7 atomic planes of B1 TaN(111), Ta-terminated, between CsCl-type NiAl(110) electrodes, stacking sequence from the bottom, 8:11:8 surface-cell match, coherency strain at most 2.4%, relative azimuthal rotation of close-packed rows between neighbours 8° then 8° by r²SCAN (remark: an idealized interface) -> net Bader charge per area of the lower NiAl -1.6 e/nm², net Bader charge per area of the TaN 3.1 e/nm², net Bader charge per area of the upper NiAl -1.6 e/nm²